Calculations on the reaction SiH4(g) → SiH3* + H* (dissociative adsorption; SiH3 goes to the Ga adatom and H to the N rest atom) at an adatom and the nearest rest atom (bare Ga and bare N) on GaN(000-1)-(2×2)-Ga_ad, clean surface (periodic surface cell, 1.05 nm²) with r²SCAN+rVV10 yield a zero-point correction to E_a from the adsorbed state of -0.09 eV, a ΔE_ZPE of the TS with respect to the separated reactants of -0.05 eV, a ZPE correction to the adsorption energy of the unreacted adsorbed state of 0.04 eV and a ZPE contribution to the overall reaction energy, from the separated reactants to the product of 0.14 eV.
With r²SCAN+rVV10, we obtain for the etch step (*Si)3Si• + SF6(g) → (*Si)3SiF + SF5(g) (the dangling bond taking F from SF6) on (111)-oriented silicon in which every top surface atom carries one H atom (supercell cross-section 1.15 nm²) a ZPE(TS) − ZPE(adsorbed reactant) of -0.09 eV, a ΔE_ZPE of the transition state vs. separated reactants of -0.09 eV, a zero-point energy correction to the adsorption energy prior to reaction of 0 eV and a zero-point vibrational energy (ZPVE) correction to the reaction energy, with reactants and products at infinite separation of -0.08 eV.
With r²SCAN+rVV10, we obtain for the etch step (*Ge)GeF3 + H2O(g) → *GeH + GeF3(OH)(g) (H2O breaking the last Ge-Ge back bond; once the site has reacted with 2 HF) on germanium (100) surface in the 2×1 reconstruction with one hydrogen atom at each end of every dimer (supercell cross-section 1.28 nm²) a ZPE(TS) − ZPE(adsorbed reactant) of -0.15 eV, a ΔE_ZPE of the transition state vs. separated reactants of -0.08 eV and a zero-point energy correction to the adsorption energy prior to reaction of 0.07 eV.
With r²SCAN+rVV10, we obtain for the reaction O-H* + SiMe3(NMe2) → O-SiMe3* + HNMe2 (first ligand exchange) on OH-terminated anatase TiO2(001) with 4.7 terminal OH groups per nm² (periodic surface cell, 1.28 nm²) (remark: the saddle covers only a later part of the step) a zero-point correction to the activation barrier (from an intermediate) of -0.04 eV and a ΔE_ZPE of the TS with respect to the separated reactants of -0.01 eV.
With r²SCAN+rVV10, we obtain for the reaction Ga (adatom) + Si (top layer) → Ga (top layer) + Si (adatom) (an adatom's exchange into the top layer) on unpassivated, adsorbate-free Si(001) surface, 2×1 (periodic surface cell, 2.36 nm²) (remark: a bare dimer is flat rather than buckled in some state) an E_ZPE(TS) − E_ZPE(initial state) of -0.02 eV and a ΔZPE of reaction of 0.00 eV.
Calculations on the etch step HBr(g) → Br (on 3 Cu) + H (on 3 Cu) (HBr breaking its H-Br bond) on clean Cu(111) slab (0.88 nm^2 surface supercell) with r²SCAN+rVV10 (remark: the saddle covers only part of the step) yield a zero-point correction to the activation barrier (from an intermediate) of -0.03 eV and a ZPVE correction to the saddle-point energy relative to isolated reactants of 0.00 eV.
Calculations on the etch step (*O)3SiH + HCl(g) → (*O)2SiHCl + *OH (HCl breaking the Si-O back bond) on α-cristobalite SiO2(101) with 4.9 Si-H per nm² (supercell cross-section 1.63 nm²) with r²SCAN+rVV10 yield a ZPE(TS) − ZPE(adsorbed reactant) of 0.06 eV, a ΔE_ZPE of the transition state vs. separated reactants of 0.10 eV, a zero-point energy correction to the adsorption energy prior to reaction of 0.04 eV and a ZPE(product) − ZPE(separated reactants) of 0.13 eV.
Calculations on the etch step *MoF2 + *F → MoF3(g) (the Mo is an adatom, and takes F from the terrace) on Mo(110) with 0.9 F per nm² on its terrace (1.12 nm² cell) with r²SCAN+rVV10 yield a ZPE(TS) − ZPE(IS) of -0.01 eV.
Calculations on the reaction I* + H* → HI(g) (recombinative desorption) at the two atoms of one dimer (Ge-I and Ge-H) on Si(001)-(2×1):H surface, apart from the reacting sites (periodic surface cell, 2.36 nm²) with r²SCAN+rVV10 yield an E_ZPE(TS) − E_ZPE(initial state) of -0.11 eV and a ZPE correction to the reaction energy, with separated products as the final state of -0.09 eV.
Calculations on the ligand transfer F* + BCl3 → Cl* + BFCl2, which hands Cl to a top Zr atom (originally bonded to 5 F and 3 O; already with 2 Cl in place of as many F) on fluorinated (-111)-oriented slab of monoclinic ZrO2 with 18.0 × 10¹⁴ fluorine atoms per cm² (1.33 nm^2 surface supercell) with r²SCAN+rVV10 (remark: the starting surface has a lower form; the surface is metastable, as it has a lower form) yield a zero-point vibrational energy correction to the barrier from the adsorbed state of 0.00 eV, a ZPVE correction to the saddle-point energy relative to isolated reactants of 0.02 eV and a ZPE correction to the adsorption energy before reaction of 0.02 eV.
Calculations on the reaction NH3(g) → NH2* + H* (dissociative adsorption; NH2 goes to the Al atom and H to the N atom) at two top atoms that surface each other across a trough (bare Al and bare N) on clean (10-10) surface of AlN (periodic surface cell, 1.23 nm²) with r²SCAN+rVV10 yield a zero-point correction to E_a from the adsorbed state of -0.14 eV, a ΔE_ZPE of the TS with respect to the separated reactants of -0.03 eV, a ZPE correction to the adsorption energy of the unreacted adsorbed state of 0.11 eV and a ZPE contribution to the overall reaction energy, from the separated reactants to the product of 0.04 eV.
Calculations on the reaction N2H4 → NH2* + NH2* (dissociative adsorption) on bare Ir(111) (1.02 nm² cell) with r²SCAN+rVV10 yield a zero-point correction to E_a from the adsorbed state of -0.11 eV, a ΔE_ZPE of the TS with respect to the separated reactants of -0.01 eV, a ZPE correction to the adsorption energy of the unreacted adsorbed state of 0.10 eV and a ZPE contribution to the overall reaction energy, from the separated reactants to the product of -0.08 eV.
With r²SCAN+rVV10, we obtain for the reaction SiMe2(NMe2)2 → SiMe2(NMe2)* + NMe2* (dissociative adsorption) on clean (0001) facet of α-phase Al2O3 (periodic surface cell, 1.37 nm²) a zero-point correction to E_a from the adsorbed state of -0.03 eV, a ΔE_ZPE of the TS with respect to the separated reactants of -0.04 eV, a ZPE correction to the adsorption energy of the unreacted adsorbed state of -0.01 eV and a ZPE contribution to the overall reaction energy, from the separated reactants to the product of -0.02 eV.
Calculations on the etch step *HfBr2 + HBr(g) → *HfBr2-Br + H (on 1 O) (HBr splitting its H-Br bond; once the site has reacted with 2 HBr) on bare (001) surface of monoclinic HfO2 (1.06 nm^2 surface supercell) with r²SCAN+rVV10 (remark: the surface is metastable, as it has a lower form) yield a zero-point vibrational energy correction to the barrier from the adsorbed state of -0.03 eV, a ZPVE correction to the saddle-point energy relative to isolated reactants of 0.01 eV and a ZPE correction to the adsorption energy before reaction of 0.04 eV.
With r²SCAN+rVV10, we obtain for the etch step *WI3 + *I → WI4(g) (the W is an adatom, and takes I from the terrace) on W(110) with a terrace I density of 3.5 per nm² (1.13 nm^2 surface supercell) (remark: other bonds change too) a ZPE(TS) − ZPE(IS) of -0.01 eV.
Calculations on the reaction Ga(CH3)3(g) → Ga(CH3)2* + CH3* (dissociative adsorption; Ga(CH3)2 goes to the As atom and CH3 to the In atom) at two bonded surface atoms (bare In and bare As) on clean (110) surface of InAs (periodic surface cell, 1.57 nm²) with r²SCAN+rVV10 yield a zero-point correction to E_a from the adsorbed state of 0.00 eV, a ΔE_ZPE of the TS with respect to the separated reactants of 0.05 eV, a ZPE correction to the adsorption energy of the unreacted adsorbed state of 0.05 eV and a ZPE contribution to the overall reaction energy, from the separated reactants to the product of 0.04 eV.